Pb4Zn2Se3Te3 (Cm, #8); SOGGA; calculated E_gap: 0.41 eV